## wurtzite AlN, Y_Al-Zn_Al pair, charge 0, spin 1/2, about Cs symmetry, nucleus: Zn with 4 N at 1.97 to 2.07 Å, part of the defect, 2.07 Å from the atom with the most spin
HSE06 hybrid DFT results
C_Q(⁶⁷Zn): 31.7 MHz
EFG asymmetry (V_xx − V_yy)/V_zz: 0.16
N↑ − N↓ in the atom's Voronoi cell: 0.032 electrons
integrated s spin density inside the atomic PAW sphere: -0.008 electrons
atomic p spin population ρ_p (PAW sphere): 0.007 electrons
d-orbital spin population in the atom's PAW sphere: 0.038 electrons

## wurtzite ZnO, Ag_Zn-Li_Zn pair, charge 0, spin 1, about Cs symmetry, nucleus: Zn with 4 O at 1.96 to 1.98 Å, 3.28 Å from the atom with the most spin, mean of 2 alike
HSE06 hybrid DFT results
C_Q(⁶⁷Zn): 6.15 MHz
EFG asymmetry (V_xx − V_yy)/V_zz: 0.89
N↑ − N↓ in the atom's Voronoi cell: 0.004 electrons
integrated s spin density inside the atomic PAW sphere: -0.003 electrons
atomic p spin population ρ_p (PAW sphere): -0.003 electrons
d-orbital spin population in the atom's PAW sphere: 0.011 electrons